{"formula": "orthorhombic PdB", "sg": "Cmcm", "xc": "r²SCAN", "average volume per atom [Å³/atom]": 10.4}
{"formula": "rhombohedral Ga3Mg14Sr2", "sg": "R-3m", "xc": "PBEsol", "heat of formation [eV atom⁻¹]": -0.14}
{"formula": "demicheleite-(Br) (BiSBr)", "xc": "G0W0 with spin-orbit coupling", "calculated band gap [eV]": 2.25, "lab value": "optical gap 1.96 eV (optical absorption)"}
{"formula": "tetragonal In7LuP8S32", "sg": "I-4", "xc": "r²SCAN+rVV10", "frequency of the softest optical mode at the Brillouin-zone center [cm-1]": -29, "highest phonon frequency at Γ with the non-analytical term correction [cm-1]": 586}
{"formula": "orthorhombic AuCdCsSe2", "sg": "Cmme", "xc": "r²SCAN+rVV10", "average volume per atom [Å³/atom]": 30.1}
{"formula": "trigonal Tl5Se4", "sg": "P-3m1", "xc": "r²SCAN with the coupling to phonons", "γ (r2SCAN) [mJ/(mol K²)]": 9.39}
{"formula": "hexagonal TaH", "sg": "P6222", "xc": "r²SCAN", "density [g/cm3]": 14.63, "cohesion energy [eV atom⁻¹]": 5.11, "density of states at the Fermi level [per eV per atom]": 0.226, "lab value": "TaH (phase not stated): density 15.1 g/cm³ (given as specific gravity)"}
{"formula": "trigonal Ag2CsHS2", "sg": "P3m1", "xc": "r²SCAN with independent particles and r²SCAN's gap, where absorption reaches 1 per μm", "optical absorption edge taken at α = 1 μm⁻¹ [eV]": 0.79}
{"formula": "rhombohedral Sn4P3", "sg": "R-3m", "xc": "r²SCAN", "r2SCAN resistivity of a square wire of width 8 nm at 300 K [μΩ·cm]": 35.8}
{"formula": "cubic Al4Pd3Ru", "sg": "Im-3m", "xc": "a learned potential, Reuss's bound at 300 K, on a structure that the potential relaxed and DFT didn't", "MLIP-predicted bulk modulus (Reuss average) at 300 K [GPa]": 175.9}
{"formula": "hexagonal PtLi", "sg": "P-6m2", "xc": "PBEsol", "ρ_ph(300 K) along the highest-conductivity axis, with SOC [μΩ·cm]": 4.25, "resistivity anisotropy ρ_max/ρ_min with SOC": 3.47, "phonon-limited resistivity at 77 K from the Ziman formula, including spin-orbit coupling [μΩ·cm]": 0.90, "phonon-limited (1/ρ)(dρ/dT) at T = 300 K (with SOC) [% per K]": 0.364, "electron transport lifetime τ_tr at 300 K (Drude model, SOC included) [fs]": 22.6, "ħω_p (PBEsol+SOC) [eV]": 6.23}
{"formula": "orthorhombic TiLaO2N", "sg": "Ima2", "xc": "HSE06", "heat of formation [eV atom⁻¹]": -2.84}
{"formula": "tetragonal Ga2Ti", "sg": "I41/amd", "xc": "r²SCAN+rVV10, from the optical spectrum", "plasma frequency of the Drude term [eV]": 3.55}
{"formula": "cubic Pd3Hf", "sg": "Pm-3m", "xc": "r²SCAN", "density [g/cm3]": 13.10, "cohesion energy [eV atom⁻¹]": 5.53, "density of states at the Fermi level [per eV per atom]": 0.128}
{"formula": "trigonal NbSbSeS", "sg": "P3m1", "xc": "LDA", "heat of formation [eV atom⁻¹]": -0.77}
{"formula": "tetragonal VCdAgO4", "sg": "I-4", "xc": "at 0 K, r²SCAN", "maximum r_ij^S [pm/V]": 9.32, "maximum n³r (clamped) [pm/V]": 74.3, "constant-strain n³r normalised by the permittivity along the field for the most favourable direction [pm/V]": 9.23}